Relaxed structures from a DFT study of the etch step *Ga + *NH2 + HBr(g) → *Ga-Br + NH3(g) (HBr turning NH2 into NH3) on GaN(0001), with NH2 on three in four of the top Ga atoms and NH3 on the rest

They can include metastable forms and reference structures, such as a clean host or a free molecule. Learned potentials proposed many of the starting structures, and made any amorphous part.

A slab (BrGa48H34N59), relaxed in r2SCAN+rVV10 with the first 57 atoms held:
142
Lattice="11.0056 0 0 -5.5028 9.5311 0 0 0 27.5" pbc="T T F"
H 1.828 0.011 6
H -0.904 1.588 6
H 1.828 3.165 6
H 7.331 3.188 6
H 4.598 4.766 6
H 7.33 6.342 6
H 1.828 6.365 6
H -0.904 7.942 6
H 1.828 9.52 6
N 7.339 0.003 7.02
N 4.586 1.588 6.954
N 10.085 1.588 7.02
N 1.836 3.18 7.02
N 7.339 3.174 7.02
N -0.917 4.766 6.954
N 4.582 4.766 7.02
N -3.667 6.357 7.02
N 1.836 6.351 7.02
N -0.921 7.943 7.02
N 4.586 7.943 6.954
N -3.667 9.528 7.02
Ga 3.708 0.068 7.603
Ga 0.917 1.588 7.64
Ga 6.342 1.589 7.604
Ga 3.708 3.109 7.603
Ga -1.795 3.245 7.604
Ga 0.839 4.766 7.603
Ga 6.42 4.766 7.64
Ga -1.795 6.286 7.603
Ga 3.708 6.422 7.603
Ga 0.917 7.943 7.64
Ga 6.342 7.943 7.603
Ga 3.708 9.463 7.604
N 3.668 0 9.56
N 9.171 0 9.56
N 0.917 1.589 9.56
N 6.42 1.589 9.56
N -1.834 3.177 9.56
N 3.668 3.177 9.56
N 0.917 4.766 9.56
N 6.42 4.766 9.56
N -1.834 6.354 9.56
N 3.668 6.354 9.56
N -4.586 7.943 9.56
N 0.917 7.943 9.56
Ga 1.834 0 10.198
Ga 7.337 0 10.198
Ga -0.917 1.589 10.198
Ga 4.586 1.589 10.198
Ga 1.834 3.177 10.198
Ga 7.337 3.177 10.198
Ga -0.917 4.766 10.198
Ga 4.586 4.766 10.198
Ga -3.669 6.354 10.198
Ga 1.834 6.354 10.198
Ga -0.917 7.943 10.198
Ga 4.586 7.943 10.198
N 1.835 0.007 12.139
N -0.912 1.586 12.132
N 4.582 1.589 12.145
N 1.828 3.18 12.142
N 7.335 3.182 12.132
N -0.917 4.767 12.147
N 4.588 4.761 12.138
N 1.836 6.358 12.144
N 7.333 6.353 12.141
N -0.913 7.939 12.149
N 4.59 7.94 12.144
N 1.83 9.526 12.134
Ga 3.665 -0.001 12.78
Ga 9.169 0.003 12.776
Ga 0.916 1.592 12.801
Ga 6.425 1.59 12.776
Ga 3.66 3.181 12.791
Ga 9.169 3.167 12.774
Ga 0.921 4.772 12.795
Ga 6.418 4.764 12.8
Ga 3.674 6.347 12.789
Ga -1.845 6.35 12.784
Ga -4.578 7.949 12.79
Ga 0.925 7.943 12.8
N 9.163 0.002 14.709
N 0.915 1.595 14.733
N 6.429 1.588 14.705
N 3.651 3.172 14.738
N 9.168 3.163 14.706
N 0.917 4.787 14.744
N 6.418 4.763 14.733
N 3.682 6.344 14.733
N -1.855 6.35 14.749
N -4.569 7.961 14.731
N -1.83 9.522 14.74
N 0.921 7.944 14.754
Ga 4.6 1.592 15.299
Ga -0.927 4.749 15.302
Ga -0.915 7.931 15.305
Ga 4.591 7.952 15.293
Ga 1.835 0.025 15.418
Ga 7.343 0.011 15.411
Ga 10.087 1.578 15.386
Ga 1.812 3.183 15.409
Ga 7.338 3.177 15.384
Ga 4.591 4.746 15.402
Ga 1.857 6.365 15.419
Ga 7.299 6.355 15.419
N 7.296 0.148 17.309
N 1.959 0.253 17.299
N 10.129 1.45 17.295
N 4.689 1.588 17.279
N 1.595 3.238 17.301
N 7.441 3.224 17.293
N 4.665 4.527 17.297
N -1.035 4.585 17.28
N 7.059 6.368 17.31
N 2.09 6.506 17.3
N 4.604 8.019 17.271
H -1.932 4.085 17.496
H 5.528 1.058 17.573
H 3.824 1.171 17.641
H -0.073 2.001 17.594
H 7.373 2.268 17.641
H 4.78 2.57 17.571
H 6.574 3.658 17.613
H -0.219 4.028 17.575
H 5.414 7.463 17.593
H 3.708 7.619 17.589
H 4.674 9.013 17.552
H 1.051 0.405 17.723
H 8.224 0.371 17.655
H 9.338 1.932 17.71
H 1.883 4.101 17.742
H 3.777 4.314 17.732
H -1.027 5.492 17.744
H 7.286 5.459 17.703
H 2.726 5.81 17.666
H -3.289 7.005 17.748
H 1.591 8.764 17.699
H 2.022 2.447 17.774
H 5.103 5.297 17.791
Br -0.897 7.869 17.77
H -3.124 8.999 17.779
H 1.253 6.515 17.87

A slab (BrGa48H34N59), relaxed in r2SCAN+rVV10 with the first 57 atoms held:
142
Lattice="11.0056 0 0 -5.5028 9.5311 0 0 0 27.5" pbc="T T F"
H 1.828 0.011 6
H -0.904 1.588 6
H 1.828 3.165 6
H 7.331 3.188 6
H 4.598 4.766 6
H 7.33 6.342 6
H 1.828 6.365 6
H -0.904 7.942 6
H 1.828 9.52 6
N 7.339 0.003 7.02
N 4.586 1.588 6.954
N 10.085 1.588 7.02
N 1.836 3.18 7.02
N 7.339 3.174 7.02
N -0.917 4.766 6.954
N 4.582 4.766 7.02
N -3.667 6.357 7.02
N 1.836 6.351 7.02
N -0.921 7.943 7.02
N 4.586 7.943 6.954
N -3.667 9.528 7.02
Ga 3.708 0.068 7.603
Ga 0.917 1.588 7.64
Ga 6.342 1.589 7.604
Ga 3.708 3.109 7.603
Ga -1.795 3.245 7.604
Ga 0.839 4.766 7.603
Ga 6.42 4.766 7.64
Ga -1.795 6.286 7.603
Ga 3.708 6.422 7.603
Ga 0.917 7.943 7.64
Ga 6.342 7.943 7.603
Ga 3.708 9.463 7.604
N 3.668 0 9.56
N 9.171 0 9.56
N 0.917 1.589 9.56
N 6.42 1.589 9.56
N -1.834 3.177 9.56
N 3.668 3.177 9.56
N 0.917 4.766 9.56
N 6.42 4.766 9.56
N -1.834 6.354 9.56
N 3.668 6.354 9.56
N -4.586 7.943 9.56
N 0.917 7.943 9.56
Ga 1.834 0 10.198
Ga 7.337 0 10.198
Ga -0.917 1.589 10.198
Ga 4.586 1.589 10.198
Ga 1.834 3.177 10.198
Ga 7.337 3.177 10.198
Ga -0.917 4.766 10.198
Ga 4.586 4.766 10.198
Ga -3.669 6.354 10.198
Ga 1.834 6.354 10.198
Ga -0.917 7.943 10.198
Ga 4.586 7.943 10.198
N 1.833 0.003 12.142
N -0.914 1.586 12.133
N 4.585 1.589 12.146
N 1.831 3.174 12.135
N 7.338 3.182 12.135
N -0.918 4.767 12.147
N 4.59 4.762 12.136
N 1.831 6.36 12.139
N 7.335 6.351 12.143
N 4.587 7.941 12.141
N 1.832 9.526 12.137
N -0.915 7.945 12.153
Ga 3.662 0.006 12.786
Ga 9.17 0.002 12.783
Ga 0.913 1.59 12.8
Ga 6.429 1.592 12.781
Ga 3.663 3.181 12.784
Ga 9.172 3.168 12.782
Ga 0.924 4.766 12.783
Ga 6.419 4.763 12.801
Ga 3.669 6.347 12.779
Ga -1.841 6.354 12.784
Ga -4.583 7.943 12.789
Ga 0.924 7.944 12.802
N 9.166 0 14.717
N 0.909 1.589 14.729
N 6.435 1.595 14.713
N -1.829 3.17 14.721
N 3.66 3.178 14.727
N 0.929 4.764 14.721
N 6.419 4.763 14.736
N 3.664 6.341 14.713
N -4.585 7.943 14.732
N 3.66 0.008 14.756
N -1.841 6.36 14.751
N 0.917 7.944 14.76
Ga 4.603 1.604 15.301
Ga -0.905 4.757 15.292
Ga -0.919 7.95 15.32
Ga 4.573 7.939 15.295
Ga 1.805 0.006 15.412
Ga 7.342 0.007 15.416
Ga 10.082 1.587 15.413
Ga 1.828 3.162 15.398
Ga 7.347 3.188 15.396
Ga 4.587 4.761 15.395
Ga 1.841 6.346 15.409
Ga 7.312 6.35 15.414
N 1.59 0.018 17.3
N 7.302 0.195 17.303
N 10.016 1.402 17.301
N 4.817 1.7 17.281
N 1.727 3.219 17.305
N 7.523 3.296 17.3
N 4.616 4.61 17.305
N -0.91 4.66 17.281
N 1.989 6.323 17.31
N 7.157 6.345 17.316
N 4.509 7.832 17.28
H 5.753 1.274 17.489
H 4.777 2.711 17.533
H -1.798 4.178 17.54
H 3.652 7.299 17.532
H 8.247 0.462 17.595
H -0.083 1.031 17.6
H -0.063 4.143 17.57
H 1.794 5.376 17.634
H 7.373 5.407 17.648
H 5.353 7.33 17.595
H 1.353 2.35 17.67
H 7.664 2.359 17.668
H 6.646 3.595 17.716
H 3.781 5.05 17.686
H 5.371 5.197 17.654
H -0.892 5.587 17.706
H -3.114 6.914 17.726
H 1.266 6.892 17.736
H -3.878 8.616 17.692
H 4.481 8.771 17.681
H 2.314 0.527 17.789
H 4.131 1.178 17.811
H 2.627 3.362 17.753
Br -0.945 7.998 17.789
H 1.543 8.89 17.81
H -1.202 2.221 17.852

A slab (BrGa48H34N59), relaxed in r2SCAN+rVV10 with the first 57 atoms held:
142
Lattice="11.0056 0 0 -5.5028 9.5311 0 0 0 27.5" pbc="T T F"
H 1.828 0.011 6
H -0.904 1.588 6
H 1.828 3.165 6
H 7.331 3.188 6
H 4.598 4.766 6
H 7.33 6.342 6
H 1.828 6.365 6
H -0.904 7.942 6
H 1.828 9.52 6
N 7.339 0.003 7.02
N 4.586 1.588 6.954
N 10.085 1.588 7.02
N 1.836 3.18 7.02
N 7.339 3.174 7.02
N -0.917 4.766 6.954
N 4.582 4.766 7.02
N -3.667 6.357 7.02
N 1.836 6.351 7.02
N -0.921 7.943 7.02
N 4.586 7.943 6.954
N -3.667 9.528 7.02
Ga 3.708 0.068 7.603
Ga 0.917 1.588 7.64
Ga 6.342 1.589 7.604
Ga 3.708 3.109 7.603
Ga -1.795 3.245 7.604
Ga 0.839 4.766 7.603
Ga 6.42 4.766 7.64
Ga -1.795 6.286 7.603
Ga 3.708 6.422 7.603
Ga 0.917 7.943 7.64
Ga 6.342 7.943 7.603
Ga 3.708 9.463 7.604
N 3.668 0 9.56
N 9.171 0 9.56
N 0.917 1.589 9.56
N 6.42 1.589 9.56
N -1.834 3.177 9.56
N 3.668 3.177 9.56
N 0.917 4.766 9.56
N 6.42 4.766 9.56
N -1.834 6.354 9.56
N 3.668 6.354 9.56
N -4.586 7.943 9.56
N 0.917 7.943 9.56
Ga 1.834 0 10.198
Ga 7.337 0 10.198
Ga -0.917 1.589 10.198
Ga 4.586 1.589 10.198
Ga 1.834 3.177 10.198
Ga 7.337 3.177 10.198
Ga -0.917 4.766 10.198
Ga 4.586 4.766 10.198
Ga -3.669 6.354 10.198
Ga 1.834 6.354 10.198
Ga -0.917 7.943 10.198
Ga 4.586 7.943 10.198
N 1.834 0.006 12.141
N -0.913 1.585 12.136
N 4.584 1.587 12.145
N 1.828 3.176 12.136
N 7.335 3.18 12.135
N -0.918 4.765 12.147
N 4.591 4.764 12.133
N 1.832 6.36 12.138
N 7.336 6.352 12.141
N 4.589 7.944 12.143
N 1.832 9.527 12.139
N -0.913 7.941 12.153
Ga 3.664 0.002 12.784
Ga 9.169 0.003 12.784
Ga 0.914 1.591 12.803
Ga 6.425 1.59 12.784
Ga 3.662 3.183 12.779
Ga 9.168 3.167 12.783
Ga 0.922 4.768 12.786
Ga 6.419 4.763 12.799
Ga -1.84 6.35 12.785
Ga 3.67 6.349 12.777
Ga -4.579 7.946 12.788
Ga 0.926 7.944 12.802
N 9.165 -0.001 14.725
N 0.915 1.592 14.736
N 6.426 1.589 14.72
N 3.659 3.183 14.713
N 9.169 3.162 14.721
N 0.923 4.773 14.727
N 6.42 4.765 14.731
N 3.667 6.346 14.709
N -4.574 7.95 14.731
N -1.833 9.53 14.75
N -1.84 6.351 14.752
N 0.924 7.946 14.76
Ga 4.593 1.608 15.3
Ga -0.913 4.746 15.303
Ga -0.913 7.939 15.308
Ga 4.584 7.935 15.289
Ga 1.827 0.015 15.418
Ga 7.345 0.013 15.417
Ga 10.094 1.576 15.402
Ga 1.83 3.178 15.399
Ga 7.336 3.186 15.399
Ga 4.588 4.762 15.392
Ga 1.847 6.35 15.411
Ga 7.311 6.351 15.412
N 1.887 0.21 17.304
N 7.335 0.186 17.31
N 10.119 1.411 17.309
N 4.592 1.732 17.286
N 1.703 3.207 17.307
N 7.45 3.23 17.306
N -0.926 4.587 17.288
N 4.589 4.648 17.299
N 2.014 6.343 17.312
N 7.129 6.339 17.308
N 4.592 7.875 17.275
H 4.585 2.75 17.521
H -1.792 4.072 17.545
H 3.749 1.274 17.645
H 1.826 2.235 17.601
H 7.394 2.254 17.61
H -0.069 4.065 17.553
H 3.783 5.168 17.644
H 5.379 5.2 17.631
H 5.434 7.348 17.564
H 3.739 7.38 17.582
H 4.621 8.843 17.621
H 8.261 0.148 17.718
H 0.959 0.279 17.708
H 5.431 1.286 17.664
H 9.291 1.837 17.714
H -0.12 1.963 17.684
H 2.5 3.684 17.718
H 6.61 3.651 17.695
H -0.922 5.499 17.744
H 1.691 5.459 17.694
H 7.453 5.453 17.688
H -3.277 7.034 17.738
H 1.395 7.032 17.722
Br -0.922 7.936 17.787
H -3.126 9.005 17.794
H 1.27 9.024 17.787

A slab (BrGa48H34N59), relaxed in r2SCAN+rVV10 with the first 57 atoms held:
142
Lattice="11.0056 0 0 -5.5028 9.5311 0 0 0 27.5" pbc="T T F"
H 1.828 0.011 6
H -0.904 1.588 6
H 1.828 3.165 6
H 7.331 3.188 6
H 4.598 4.766 6
H 7.33 6.342 6
H 1.828 6.365 6
H -0.904 7.942 6
H 1.828 9.52 6
N 7.339 0.003 7.02
N 4.586 1.588 6.954
N 10.085 1.588 7.02
N 1.836 3.18 7.02
N 7.339 3.174 7.02
N -0.917 4.766 6.954
N 4.582 4.766 7.02
N -3.667 6.357 7.02
N 1.836 6.351 7.02
N -0.921 7.943 7.02
N 4.586 7.943 6.954
N -3.667 9.528 7.02
Ga 3.708 0.068 7.603
Ga 0.917 1.588 7.64
Ga 6.342 1.589 7.604
Ga 3.708 3.109 7.603
Ga -1.795 3.245 7.604
Ga 0.839 4.766 7.603
Ga 6.42 4.766 7.64
Ga -1.795 6.286 7.603
Ga 3.708 6.422 7.603
Ga 0.917 7.943 7.64
Ga 6.342 7.943 7.603
Ga 3.708 9.463 7.604
N 3.668 0 9.56
N 9.171 0 9.56
N 0.917 1.589 9.56
N 6.42 1.589 9.56
N -1.834 3.177 9.56
N 3.668 3.177 9.56
N 0.917 4.766 9.56
N 6.42 4.766 9.56
N -1.834 6.354 9.56
N 3.668 6.354 9.56
N -4.586 7.943 9.56
N 0.917 7.943 9.56
Ga 1.834 0 10.198
Ga 7.337 0 10.198
Ga -0.917 1.589 10.198
Ga 4.586 1.589 10.198
Ga 1.834 3.177 10.198
Ga 7.337 3.177 10.198
Ga -0.917 4.766 10.198
Ga 4.586 4.766 10.198
Ga -3.669 6.354 10.198
Ga 1.834 6.354 10.198
Ga -0.917 7.943 10.198
Ga 4.586 7.943 10.198
N 4.593 1.597 12.14
N 10.081 1.589 12.13
N 1.833 3.186 12.133
N 7.34 3.182 12.135
N -0.917 4.764 12.142
N 4.593 4.766 12.136
N 7.339 6.344 12.141
N 1.827 6.357 12.142
N -0.909 7.935 12.147
N 4.58 7.94 12.143
N 1.829 9.524 12.138
N 1.834 0.002 12.163
Ga 3.702 0.004 12.744
Ga 9.163 0.005 12.789
Ga 0.895 1.622 12.756
Ga 6.437 1.594 12.789
Ga -1.836 3.18 12.808
Ga 3.666 3.188 12.787
Ga 0.91 4.771 12.812
Ga 6.422 4.755 12.814
Ga -1.833 6.341 12.806
Ga 3.659 6.342 12.787
Ga 0.925 7.94 12.816
Ga 6.409 7.913 12.757
N 3.689 0.012 14.738
N 9.162 0 14.719
N 0.904 1.61 14.71
N 6.433 1.587 14.717
N 3.668 3.185 14.717
N 9.177 3.161 14.732
N 0.924 4.757 14.744
N 6.428 4.765 14.744
N -1.836 6.345 14.744
N 3.661 6.346 14.719
N 6.416 7.936 14.744
N 0.907 7.942 14.77
Ga 1.83 0.021 15.015
Ga 4.614 1.628 15.319
Ga 4.552 7.939 15.313
Ga 7.334 0.005 15.425
Ga 10.077 1.585 15.424
Ga 1.849 3.183 15.425
Ga 7.352 3.181 15.429
Ga 4.595 4.769 15.406
Ga 1.832 6.34 15.425
Ga 7.345 6.331 15.443
Ga -0.927 7.914 15.36
Ga -0.902 4.734 15.455
N 7.322 0.164 17.316
N 10.246 1.286 17.297
N 4.712 1.768 17.289
N 1.957 2.88 17.286
N 7.49 3.161 17.311
N 4.625 4.662 17.308
N -1.012 4.76 17.303
N 1.94 6.411 17.325
N 7.121 6.408 17.326
N 4.54 7.896 17.287
H 4.788 2.788 17.508
H 5.541 1.248 17.607
H 0.194 1.513 17.573
H 5.434 5.211 17.611
H -3.519 7.303 17.643
H 5.332 7.329 17.62
H 3.645 7.46 17.575
H 4.609 8.883 17.601
H 8.261 0.35 17.657
H 3.877 1.4 17.736
H 7.312 2.222 17.657
H 2.758 3.341 17.706
H -1.653 4.06 17.666
H 3.826 5.146 17.707
H 1.874 5.473 17.717
H -3.198 5.76 17.718
H 1.099 6.862 17.681
Br -1.121 8.166 17.747
H 9.661 1.947 17.804
H 1.152 3.242 17.789
H 6.823 3.769 17.771
H 1.508 8.852 17.781
H -0.184 4.846 17.871
N 0.881 4.916 19.975
H -0.072 5.257 20.051
H 1.484 5.706 20.173
H 1.015 4.247 20.724

A slab (BrGa48H37N60), relaxed in r2SCAN+rVV10 with the first 57 atoms held:
146
Lattice="11.0056 0 0 -5.5028 9.5311 0 0 0 27.5" pbc="T T F"
H 1.828 0.011 6
H -0.904 1.588 6
H 1.828 3.165 6
H 7.331 3.188 6
H 4.598 4.766 6
H 7.33 6.342 6
H 1.828 6.365 6
H -0.904 7.942 6
H 1.828 9.52 6
N 7.339 0.003 7.02
N 4.586 1.588 6.954
N 10.085 1.588 7.02
N 1.836 3.18 7.02
N 7.339 3.174 7.02
N -0.917 4.766 6.954
N 4.582 4.766 7.02
N -3.667 6.357 7.02
N 1.836 6.351 7.02
N -0.921 7.943 7.02
N 4.586 7.943 6.954
N -3.667 9.528 7.02
Ga 3.708 0.068 7.603
Ga 0.917 1.588 7.64
Ga 6.342 1.589 7.604
Ga 3.708 3.109 7.603
Ga -1.795 3.245 7.604
Ga 0.839 4.766 7.603
Ga 6.42 4.766 7.64
Ga -1.795 6.286 7.603
Ga 3.708 6.422 7.603
Ga 0.917 7.943 7.64
Ga 6.342 7.943 7.603
Ga 3.708 9.463 7.604
N 3.668 0 9.56
N 9.171 0 9.56
N 0.917 1.589 9.56
N 6.42 1.589 9.56
N -1.834 3.177 9.56
N 3.668 3.177 9.56
N 0.917 4.766 9.56
N 6.42 4.766 9.56
N -1.834 6.354 9.56
N 3.668 6.354 9.56
N -4.586 7.943 9.56
N 0.917 7.943 9.56
Ga 1.834 0 10.198
Ga 7.337 0 10.198
Ga -0.917 1.589 10.198
Ga 4.586 1.589 10.198
Ga 1.834 3.177 10.198
Ga 7.337 3.177 10.198
Ga -0.917 4.766 10.198
Ga 4.586 4.766 10.198
Ga -3.669 6.354 10.198
Ga 1.834 6.354 10.198
Ga -0.917 7.943 10.198
Ga 4.586 7.943 10.198
N 1.83 0.001 12.144
N -0.915 1.587 12.141
N 4.585 1.59 12.143
N 1.829 3.172 12.138
N 7.339 3.18 12.137
N -0.915 4.763 12.143
N 4.593 4.767 12.133
N 1.832 6.357 12.137
N 7.336 6.352 12.143
N -0.915 7.942 12.148
N 4.587 7.947 12.146
N 1.831 9.529 12.136
Ga 3.662 0.005 12.78
Ga 9.164 0.006 12.789
Ga 0.913 1.588 12.807
Ga 6.426 1.592 12.782
Ga -1.833 3.173 12.792
Ga 3.664 3.186 12.776
Ga 0.921 4.764 12.787
Ga 6.422 4.762 12.798
Ga -1.835 6.346 12.783
Ga 3.669 6.35 12.775
Ga -4.583 7.941 12.792
Ga 0.924 7.943 12.793
N 3.663 0.008 14.734
N 9.151 0.006 14.733
N 0.914 1.584 14.746
N 6.426 1.593 14.719
N -1.829 3.175 14.732
N 3.666 3.195 14.711
N 0.926 4.766 14.727
N 6.427 4.764 14.734
N -1.833 6.347 14.736
N 3.665 6.351 14.707
N -4.584 7.939 14.75
N 0.921 7.945 14.74
Ga 4.589 1.614 15.291
Ga -0.902 4.761 15.338
Ga -0.908 7.945 15.303
Ga 4.571 7.94 15.294
Ga 1.828 0.008 15.415
Ga 7.321 0.004 15.419
Ga 10.087 1.584 15.406
Ga 1.838 3.175 15.395
Ga 7.341 3.182 15.401
Ga 4.592 4.775 15.386
Ga 7.327 6.346 15.395
Ga 1.836 6.355 15.399
N 1.887 0.106 17.323
N 7.116 0.104 17.315
N 10.061 1.412 17.314
N 4.599 1.72 17.282
N 1.724 3.141 17.295
N 7.459 3.217 17.307
N -0.84 4.581 17.319
N 4.651 4.684 17.293
N -3.465 6.394 17.295
N 2.028 6.358 17.28
N -1.141 7.957 17.258
N 4.403 7.991 17.284
H -2.024 7.39 17.399
H 4.639 2.729 17.532
H 0 3.995 17.51
H 3.519 7.476 17.513
H 5.442 1.226 17.62
H 1.851 2.181 17.61
H -1.689 4.061 17.595
H 5.488 5.165 17.611
H -1.338 8.883 17.621
H 4.385 8.993 17.558
H 0.971 0.349 17.689
H 3.737 1.316 17.662
H -0.162 1.922 17.717
H 9.256 1.902 17.695
H 7.34 2.268 17.658
H 6.664 3.705 17.705
H 3.885 5.215 17.702
H 1.9 5.426 17.661
H 7.759 5.503 17.73
H 7.977 0.33 17.801
H 2.465 3.651 17.765
H 5.152 7.533 17.786
H -3.385 8.761 17.774
H 1.298 8.78 17.762
H 6.856 6.839 17.889
H 1.367 6.871 17.861
H -0.734 5.382 17.966
H -0.499 7.532 17.971
Br -0.022 6.654 19.86

A slab (BrGa48H34N59), relaxed in r2SCAN+rVV10 with the first 57 atoms held:
142
Lattice="11.0056 0 0 -5.5028 9.5311 0 0 0 27.5" pbc="T T F"
H 1.828 0.011 6
H -0.904 1.588 6
H 1.828 3.165 6
H 7.331 3.188 6
H 4.598 4.766 6
H 7.33 6.342 6
H 1.828 6.365 6
H -0.904 7.942 6
H 1.828 9.52 6
N 7.339 0.003 7.02
N 4.586 1.588 6.954
N 10.085 1.588 7.02
N 1.836 3.18 7.02
N 7.339 3.174 7.02
N -0.917 4.766 6.954
N 4.582 4.766 7.02
N -3.667 6.357 7.02
N 1.836 6.351 7.02
N -0.921 7.943 7.02
N 4.586 7.943 6.954
N -3.667 9.528 7.02
Ga 3.708 0.068 7.603
Ga 0.917 1.588 7.64
Ga 6.342 1.589 7.604
Ga 3.708 3.109 7.603
Ga -1.795 3.245 7.604
Ga 0.839 4.766 7.603
Ga 6.42 4.766 7.64
Ga -1.795 6.286 7.603
Ga 3.708 6.422 7.603
Ga 0.917 7.943 7.64
Ga 6.342 7.943 7.603
Ga 3.708 9.463 7.604
N 3.668 0 9.56
N 9.171 0 9.56
N 0.917 1.589 9.56
N 6.42 1.589 9.56
N -1.834 3.177 9.56
N 3.668 3.177 9.56
N 0.917 4.766 9.56
N 6.42 4.766 9.56
N -1.834 6.354 9.56
N 3.668 6.354 9.56
N -4.586 7.943 9.56
N 0.917 7.943 9.56
Ga 1.834 0 10.198
Ga 7.337 0 10.198
Ga -0.917 1.589 10.198
Ga 4.586 1.589 10.198
Ga 1.834 3.177 10.198
Ga 7.337 3.177 10.198
Ga -0.917 4.766 10.198
Ga 4.586 4.766 10.198
Ga -3.669 6.354 10.198
Ga 1.834 6.354 10.198
Ga -0.917 7.943 10.198
Ga 4.586 7.943 10.198
N 4.593 1.597 12.14
N 10.081 1.589 12.13
N 1.833 3.186 12.133
N 7.34 3.182 12.135
N -0.917 4.764 12.142
N 4.593 4.766 12.136
N 7.339 6.344 12.141
N 1.827 6.357 12.142
N -0.91 7.935 12.147
N 4.58 7.94 12.143
N 1.829 9.523 12.138
N 1.834 0.002 12.163
Ga 3.701 0.004 12.744
Ga 9.163 0.005 12.789
Ga 0.895 1.622 12.756
Ga 6.437 1.594 12.789
Ga -1.836 3.18 12.808
Ga 3.666 3.188 12.787
Ga 0.91 4.77 12.812
Ga 6.422 4.755 12.814
Ga -1.833 6.341 12.806
Ga 3.659 6.342 12.787
Ga 0.925 7.94 12.816
Ga 6.409 7.913 12.757
N 3.689 0.012 14.737
N 9.162 0 14.719
N 0.904 1.609 14.711
N 6.433 1.587 14.716
N 3.668 3.185 14.717
N 9.177 3.161 14.732
N 0.924 4.757 14.744
N 6.428 4.765 14.744
N -1.837 6.345 14.743
N 3.661 6.346 14.72
N 6.415 7.936 14.745
N 0.906 7.942 14.769
Ga 1.83 0.02 15.018
Ga 4.614 1.628 15.318
Ga 4.552 7.939 15.313
Ga 7.334 0.004 15.425
Ga 10.077 1.585 15.424
Ga 1.849 3.183 15.425
Ga 7.352 3.18 15.428
Ga 4.596 4.768 15.406
Ga 1.832 6.34 15.425
Ga 7.345 6.33 15.442
Ga -0.927 7.914 15.36
Ga -0.902 4.734 15.455
N 7.318 0.161 17.316
N 10.245 1.287 17.297
N 4.712 1.766 17.288
N 1.962 2.879 17.286
N 7.491 3.155 17.31
N 4.626 4.661 17.308
N -1.023 4.762 17.303
N 1.937 6.409 17.327
N 7.124 6.407 17.326
N 4.537 7.895 17.288
H 4.795 2.785 17.508
H 5.537 1.24 17.606
H 0.191 1.519 17.577
H 5.436 5.208 17.61
H -3.538 7.313 17.638
H 5.325 7.326 17.623
H 3.641 7.461 17.575
H 4.608 8.882 17.602
H 8.255 0.355 17.659
H 3.873 1.406 17.733
H 7.295 2.222 17.661
H 2.765 3.34 17.702
H -1.656 4.05 17.658
H 3.827 5.147 17.707
H 1.871 5.469 17.714
H -3.173 5.779 17.716
H 1.094 6.857 17.682
Br -1.124 8.167 17.747
H 9.654 1.944 17.802
H 1.159 3.239 17.796
H 6.847 3.783 17.773
H 1.51 8.845 17.779
H -0.194 4.841 17.872
N 0.886 4.877 19.966
H -0.071 5.196 20.074
H 1.477 5.679 20.15
H 1.059 4.209 20.708
